{"compound": "C14 Laves phase TiCr2", "system": "-3% biaxial strain parallel to (0001), zero out-of-plane strain", "method": "HSE06", "electronic DOS in a window of about ±0.4 eV centered on the Fermi energy [states/eV per atom]": 0.433, "ΔE vs. the undeformed cell [meV/atom]": 40.95, "half-trace of the in-plane stress tensor (compression negative) [GPa]": -18.04}
{"compound": "V2CoPd9", "space_group": "P4/mmm, No. 123", "method": "PBEsol", "electronic DOS in a window of about ±0.4 eV centered on the Fermi energy [states/eV per atom]": 1.228, "spin polarisation in the vicinity of the Fermi level [%]": 0.86, "largest atomic spin magnetic moment [μ_B]": 2.055}
{"compound": "ZrMn2P2", "space_group": "I4/mmm, No. 139", "method": "optPBE-vdW", "formation enthalpy [eV per atom]": -0.81}
{"compound": "BaBi2HfO6", "space_group": "R3, No. 146", "method": "PBEsol", "theoretical smallest direct gap [eV]": 3.004}